DFT results

PbHfO2S (No. 123), P = 3 GPa; DFT-PBE; volumetric change: -2.537 %
4H-silicon carbide, P = 6 GPa; DFT-PBEsol; volumetric change: -2.545 %
FePt3 (P4/mmm), at 6 GPa; DFT-PBEsol; volumetric change: -2.133 %
Ba2BiNbO6 (No. 123), P = 10 GPa; DFT-r2SCAN; volumetric change: -6.572 %
Hf2Pb3C3Sn2 (R3m), at 4 GPa; DFT (LDA); volumetric change: -3.825 %
hexagonal Co2Ge (P63/mmc), at 5 GPa; DFT-r2SCAN; volumetric change: -2.073 %
Co4C2AsCl (No. 187), P = 4 GPa; DFT-r2SCAN; volumetric change: -1.986 %
HfO2 (P42/nmc), at 10 GPa; DFT-PBE; volumetric change: -4.854 %
GaAlB2N4 (No. 156), P = 2 GPa; PBE+D3(BJ); volumetric change: -4.024 %
KLaZr2O6 (No. 121), P = 3 GPa; DFT (LDA); volumetric change: -1.627 %
TaVO5 (No. 107), P = 16 GPa; DFT-PBEsol; volumetric change: -10.58 %
ScBiAl2O6 (No. 121), P = 5 GPa; DFT (LDA); volumetric change: -2.155 %